DFT results

At the r2SCAN level, ordered ScMg0.5Zn0.5Pt2 (No. 166) shows a bare conduction-electron plasma energy E_p of 6.89 eV, a lowest plasmon energy ħω_pl of 11.93 eV, a −ε_1/ε_2 at 633 nm of 1.9, a solar absorptance of an opaque sample of 27 %, a light transmittance τ_v of a 10 nm layer of 54 % and an energy width ΔE of the hyperbolic window of 0.00 eV. At the r2SCAN level, RhIr6Pt (No. 123) shows a bare conduction-electron plasma energy E_p of 8.62 eV, a minimum unscreened plasma energy over polarizations of 8.26 eV, a −ε_1/ε_2 at 633 nm of 0.78, a solar absorptance of an opaque sample of 19 %, a light transmittance τ_v of a 10 nm layer of 10 % and an energy width ΔE of the hyperbolic window of 0.00 eV. According to r2SCAN, ordered Ta0.5Nb1.5CAs (No. 156) has a bare conduction-electron plasma energy E_p of 5.11 eV, a minimum unscreened plasma energy over polarizations of 4.92 eV, a lowest plasmon energy ħω_pl of 21.40 eV, a −ε_1/ε_2 at 633 nm of 0.05, a solar absorptance of an opaque sample of 43 % and a light transmittance τ_v of a 10 nm layer of 24 %. According to r2SCAN, CaYRh2 (No. 225) has a bare conduction-electron plasma energy E_p of 5.80 eV, a lowest plasmon energy ħω_pl of 10.50 eV, a −ε_1/ε_2 at 633 nm of 0.63, a solar absorptance of an opaque sample of 37 %, a light transmittance τ_v of a 10 nm layer of 43 % and an interband ε_2 averaged over 800–2500 nm of 26. At the r2SCAN+rVV10 level, La6PSe2S3 (No. 12) shows a bare conduction-electron plasma energy E_p of 4.05 eV, a minimum unscreened plasma energy over polarizations of 3.71 eV, a lowest plasmon energy ħω_pl of 2.01 eV, a transparency window width above the plasmon energy of 0.00 eV, a −ε_1/ε_2 at 633 nm of 0.31 and a solar absorptance of an opaque sample of 46 %. At the r2SCAN level, BaPtCuAl (No. 160) shows a bare conduction-electron plasma energy E_p of 4.93 eV, a minimum unscreened plasma energy over polarizations of 2.54 eV, a lowest plasmon energy ħω_pl of 9.80 eV, a −ε_1/ε_2 at 633 nm of 0.73, a solar absorptance of an opaque sample of 40 % and a light transmittance τ_v of a 10 nm layer of 48 %. According to r2SCAN, Ru4Al3B2 (No. 123) has a bare conduction-electron plasma energy E_p of 3.36 eV, a minimum unscreened plasma energy over polarizations of 2.83 eV, a solar absorptance of an opaque sample of 52 %, a light transmittance τ_v of a 10 nm layer of 30 % and an interband ε_2 averaged over 800–2500 nm of 19. According to r2SCAN, Ce8Re13B12 (No. 166) has a bare conduction-electron plasma energy E_p of 1.54 eV, a lowest plasmon energy ħω_pl of 16.89 eV, a solar absorptance of an opaque sample of 42 %, a light transmittance τ_v of a 10 nm layer of 18 %, an energy width ΔE of the hyperbolic window of 0.00 eV and an interband ε_2 averaged over 800–2500 nm of 44. According to r2SCAN, Ag2AuSb (No. 123) has a bare conduction-electron plasma energy E_p of 7.70 eV, a minimum unscreened plasma energy over polarizations of 7.09 eV, a lowest plasmon energy ħω_pl of 11.12 eV, a −ε_1/ε_2 at 633 nm of 0.57, a solar absorptance of an opaque sample of 28 % and a light transmittance τ_v of a 10 nm layer of 25 %. At the r2SCAN level, AgIn4 (No. 87) shows a bare conduction-electron plasma energy E_p of 8.91 eV, a minimum unscreened plasma energy over polarizations of 8.72 eV, a lowest plasmon energy ħω_pl of 11.08 eV, a −ε_1/ε_2 at 633 nm of 2.2, a solar absorptance of an opaque sample of 12 % and a light transmittance τ_v of a 10 nm layer of 15 %. At the r2SCAN level, Ba2PdGa10 (I4/mmm) shows a bare conduction-electron plasma energy E_p of 4.24 eV, a minimum unscreened plasma energy over polarizations of 2.57 eV, a lowest plasmon energy ħω_pl of 12.37 eV, a −ε_1/ε_2 at 633 nm of 0.07, a solar absorptance of an opaque sample of 37 % and a light transmittance τ_v of a 10 nm layer of 20 %. According to r2SCAN, RhGaSn (No. 216) has a bare conduction-electron plasma energy E_p of 7.51 eV, a lowest plasmon energy ħω_pl of 14.39 eV, a −ε_1/ε_2 at 633 nm of 0.36, a solar absorptance of an opaque sample of 32 %, a light transmittance τ_v of a 10 nm layer of 40 % and an interband ε_2 averaged over 800–2500 nm of 13. At the r2SCAN level, YCu4Ge2 (No. 136) shows a bare conduction-electron plasma energy E_p of 4.00 eV, a minimum unscreened plasma energy over polarizations of 3.31 eV, a lowest plasmon energy ħω_pl of 16.16 eV, a −ε_1/ε_2 at 633 nm of 0.08, a solar absorptance of an opaque sample of 40 % and a light transmittance τ_v of a 10 nm layer of 29 %. At the r2SCAN level, MoRu2 (No. 12) shows a bare conduction-electron plasma energy E_p of 5.68 eV, a minimum unscreened plasma energy over polarizations of 5.08 eV, a lowest plasmon energy ħω_pl of 11.06 eV, a −ε_1/ε_2 at 633 nm of 0.05, a solar absorptance of an opaque sample of 30 % and a light transmittance τ_v of a 10 nm layer of 10 %. According to r2SCAN, Nb2BeB (Amm2) has a bare conduction-electron plasma energy E_p of 4.66 eV, a minimum unscreened plasma energy over polarizations of 3.82 eV, a lowest plasmon energy ħω_pl of 20.80 eV, a solar absorptance of an opaque sample of 46 %, a light transmittance τ_v of a 10 nm layer of 23 % and an energy width ΔE of the hyperbolic window of 0.00 eV. At the r2SCAN+rVV10 level, LaGeI (No. 164) shows a bare conduction-electron plasma energy E_p of 2.79 eV, a minimum unscreened plasma energy over polarizations of 0.40 eV, a lowest plasmon energy ħω_pl of 10.85 eV, a solar absorptance of an opaque sample of 57 %, a light transmittance τ_v of a 10 nm layer of 54 % and an energy width ΔE of the hyperbolic window of 0.13 eV.